First-principles data

compound & space group & case & theory & remark & result \\
\hline
SiHBr$_2$ adsorbed on the (010) surface of ScSi with mixed Sc/Si termination (lattice parameters c < a < b) & - & - & rev-vdW-DF2 & this method missed its lab check; the program warned about an electronic state; an adsorbate has partly split; some starts fell apart, so it may be short-lived & formation energy relative to HBr(g), SiH$_4$(g) and H$_2$(g) -3.68 eV \\
low-density a-InGaZnO$_4$ (ρ = 5.53 g/cm³) & - & Ga atom (bonded to 4 O at 1.84 to 1.87 Å) (the higher in coupling of 2 such), defect-free, quenched sample 4 & r2SCAN meta-GGA & such values missed their lab check; a learned potential made the glass; the sign means little, as η is near 1 & gallium-71 quadrupolar coupling C_Q -10.2 MHz; asymmetry η$_Q$ of the quadrupole coupling tensor 0.97 \\
α-quartz SiO$_2$ & P3$_2$21, no. 154 & H interstitial adjacent to Hf replacing Si (H$_{\mathrm{i}}$–Hf$_{\mathrm{Si}}$), charge +1, atom: Hf with 4 O at 1.90 to 2.09 Å, part of the defect & r2SCAN meta-GGA & - & QTAIM atomic charge of Hf in the ground state 2.59 e \\
Al(C2H5)I2 adsorbed on Al-terminated Al3Ti(110) & - & - & rev-vdW-DF2 & this method missed its lab check & chemisorption or physisorption energy (negative if bound) -2.07 eV; formation energy relative to Al(s), CH$_4$(g), HI(g) and H$_2$(g) -2.61 eV \\
amorphous In-Ga-Zn oxide (In:Ga:Zn = 10:1:1) & - & In atom (bonded to 5 O; to 6 O without the defect; 2.21 Å from the defect) at an O vacancy (charge +2; the missing O was bonded to 2 In and 1 Ga; nearest metals In at 2.0 Å, In at 2.2 Å, Ga at 2.3 Å, In at 3.6 Å and Zn at 3.8 Å) & LAK on r2SCAN geometries & such values missed their lab check, which had only other elements; a learned potential made the glass; includes a lasting rearrangement of the glass & C_Q(¹¹⁵In) 232 MHz \\
CH$_2$C(C)CH/Mo(111) adsorption system & - & - & rev-vdW-DF2 & - & d(C_ads–Mo_surf), shortest 2.12 Å; longest C-C bond length in the adsorbate 1.46 Å; longest C–H bond in the adsorbed species 1.11 Å \\
amorphous Si$_3$N$_4$ with 4.3×10¹⁴ cm⁻² NH$_2$ and 4.3×10¹⁴ cm⁻² NH & - & (2,4-dimethylpentadienyl)(ethylcyclopentadienyl)ruthenium adsorbed on a full inhibitor layer of acetylacetone (enol) (bound by Hacac + NH2* → C5H7O2* + NH3; 3.4 per nm²), 1.16 nm² cell & transition-state theory on optB88-vdW//r2SCAN+rVV10 & not checked against measurements; one patch of a glass that a learned potential made; the slab has a lower form; with estimated vibrations & Arrhenius parameter E$_a$ of molecular desorption at 250 °C 0.83 eV; log10 k$_{des}$ (k$_{des}$ in s⁻¹) for desorption of the intact molecule at 150 °C 9.0; log10 k$_{des}$ (k$_{des}$ in s⁻¹) for desorption of the intact molecule at 250 °C 10.9; log10 k$_{des}$ (k$_{des}$ in s⁻¹) for desorption of the intact molecule at 350 °C 12.2 \\
amorphous Ga2O3 & - & Ga atom (bonded to 5 O; 3.46 Å from the defect) at interstitial H (charge -1; as a hydroxyl; nearest metals Ga at 2.4 Å, Ga at 2.5 Å, Ga at 2.5 Å, Ga at 2.6 Å and Ga at 2.7 Å) & HSE06 on r2SCAN geometries & such values missed their lab check; a learned potential made the glass; metals trap two of the electrons, and in HSE06 such forms are almost never as stable as charge +1; includes a lasting rearrangement of the glass & gallium-71 quadrupolar coupling C_Q 16.8 MHz \\